rVV10 gives Mg$_{2}$Ga$_{2}$S$_{5}$ (P$\bar{3}$m1) a hole effective mass m$_{h}$* harmonically averaged over directions of 0.752 m_e. PET-MAD-S 1.6 (machine-learned potential) gives the (001) surface of SrCuGe (P213) (6.5 Å film) a surface formation energy of 0.8 J/m².